1. Ge(111), with one H on each top Ge atom, etch step (*Ge)SiHF2 → *GeF + SiHF(g) (SiHF leaving), 1.25 nm² cell: rev-vdW-DF2//r²SCAN+rVV10 (remark: r2SCAN+rVV10 missed its lab check on barriers; the products lie above the transition state; the saddle covers only part of the step; the saddle may be that of another motion) activation energy Ea 2.60 eV, effective activation energy Ea,eff (largest rise from any state to any subsequent state, desorption included) 3.31 eV
2. non-crystalline SiO₂ with free OH at an areal density of 1.4 nm⁻², etch step (*O)3Si(OH) + HCl(g) → (*O)2SiCl(OH) + *OH (HCl breaking the Si-O back bond), four-coordinate Si site, Si-O = 1.62/1.63/1.65/1.66 Å in the initial state, 1.66 Å bond dissociates, 1.45 nm² periodic cell: RPBE//r²SCAN+rVV10 (remark: r2SCAN+rVV10 missed its lab check on barriers; one patch of a glass that a learned potential made; one site of one small amorphous model; the surface is metastable, as it has a lower form) activation energy from the adsorbed state 0.94 eV, barrier height relative to the separated reactants 0.89 eV, backward activation energy Ea,b 1.44 eV